[the Boltzmann equation for a metal (r²SCAN, scaled by Ziman's formula, with PBEsol's spin-orbit correction)] Ti2TlC (space group R-3m), spin-orbit: if heavy: phonon-limited resistivity at 77 K by Ziman's formula in r2SCAN, with any correction for spin-orbit coupling = 1.68 μΩ cm